{"compound": "Fe2Pd5", "space_group": "C2/c, No. 15", "method": "PBEsol", "shortest center-to-vertex distance in the Pd coordination polyhedron [Å]": 2.604, "longest Pd–neighbour distance in the first coordination sphere [Å]": 2.923}
{"compound": "Pd3Co2In2", "space_group": "C2/m, No. 12", "method": "PBEsol", "shortest center-to-vertex distance in the Pd coordination polyhedron [Å]": 2.646, "longest Pd–neighbour distance in the first coordination sphere [Å]": 2.911}